Simulation summary

## a-In$_{2}$O$_{3}$, In atom (bonded to 5 O; 3.53 Å from the defect) at an O vacancy holding two H (charge +2; as one H on metal and a hydroxyl; the missing O was bonded to 4 In; nearest metals In at 2.1 Å, In at 2.1 Å, In at 2.4 Å, In at 2.6 Å and In at 3.5 Å)
DFT-r2SCAN results
remark: such values missed their lab check, which had only other elements; a learned potential made the glass
¹¹⁵In quadrupolar coupling constant C_Q: 241 MHz
EFG tensor asymmetry: 0.40

## reaction Rh(EtCp)(chd)* → Rh(EtCp)* + chd* on Rh(111) precovered with 7.6 O per nm², 1.57 nm² cell, chd: 1,3-cyclohexadiene
RPBE//rev-vdW-DF2 results
remark: the layer has a lower arrangement that the search missed; counts from the reactant's rearranged layer; the top may be too high, as its layer is in a higher form than the reactant's; the search may have missed a lower arrangement of the layer; DFT didn't follow the whole path; it binds differently on the clean surface
ΔΔE_TS (covered − clean, each vs. gas phase): -1.73 eV

## reaction Ir(cod)(Cp)* + O* → Ir(cyclo[CCHCHCHCH])(cod)* + OH* on Ir(100), cod: 1,5-cyclooctadiene
RPBE//rev-vdW-DF2 results
remark: this method puts whole depositions too far uphill; an adsorbate's ring lies on the surface, and has nearly left its metal
Δ$_{r}$E for separately adsorbed species: -2.74 eV

## MgO, vacancy–scandium complex (V$_\text{Mg}$–Sc$_\text{Mg}$), in its lowest form at each charge
DD-r2SCAN results
remark: the supercell may bias an open shell's anisotropy; not checked against measurements
lowest (most negative or least positive) strain derivative of the formation energy among defect orientations, (001) biaxial tension, charge state +1, Fermi level at the valence band maximum: -111 meV/%
largest (most positive) strain derivative of the formation energy among defect orientations, (001) biaxial tension, charge state +1, Fermi level at the valence band maximum: -79 meV/%
strain derivative of the defect formation energy for uniaxial stress along [110] (tensile strain positive), charge state +1, E$_{F}$ at the VBM, minimum over defect orientations: -52 meV/%
maximum strain derivative of the defect formation energy over orientations, uniaxial tension along [110], charge state +1, Fermi level at the VBM: -25 meV/%

## bilayer of GaSe-type Ga2SeTe (Se-Ga-Ga-Te from the bottom) on ZrSe2 sliding from AbC AccA to AbC BaaB stacking, sites lettered from the bottom, anions in capitals, strained to a common lattice
DFT (LDA) results
remark: not checked against measurements; rough, as the gap is nearly or fully closed
change in the electrostatic potential step (top vacuum minus bottom vacuum): -25.8 mV
half the magnitude of the change in 2D out-of-plane polarization on switching: 0.114 pC/m
sliding barrier out of AbC AccA stacking: 26.41 meV per unit cell
sliding barrier per area out of AbC AccA stacking: 2.124 meV Å⁻²
ΔE$_{slide}$ out of AbC BaaB stacking: 6.89 meV per unit cell
τ$_{max}$ out of AbC AccA stacking: 407 MPa

## N dangling bond (backed by two Si) with S in place of the N near the interface of Si$_{3}$N$_{4}$ on the polar faces of GaN, 2.5 Å into the amorphous Si3N4 from interface 2, the N face, (000-1), of GaN against Si3N4
DFT-HSE06 results
remark: one site in one model
integrated spin density in charge state -2: 0.00 μ_B
closest-neighbor bond length of the S atom, to Si, charge state -2: 2.088 Å
IAO charge of the S atom, charge state -2: -0.42 e

## α-quartz SiO2(10-10) with 7.6 vicinal silanols per nm², after replacing 5.3 OH per nm² by Cl, 1.31 nm² cell
HSE06//r2SCAN+rVV10 results
vacuum level shift relative to the unmodified surface, referenced to the electrostatic potential deep in the slab: 0.16 eV

## a-In–Ga–Zn–O with cation ratio In:Ga:Zn = 1:1:4, Zn atom (bonded to 4 O; to 5 O without the defect; 2.33 Å from the defect) at interstitial H (charge +1; as a hydroxyl; nearest metals Zn at 2.3 Å, Ga at 2.4 Å, Zn at 2.5 Å, Ga at 2.6 Å and Zn at 3.1 Å)
DFT-r2SCAN results
remark: such values missed their lab check; a learned potential made the glass; includes a lasting rearrangement of the glass; the sign means little, as η is near 1
electric quadrupole interaction constant C_Q(⁶⁷Zn): -9.8 MHz
EFG tensor asymmetry: 0.95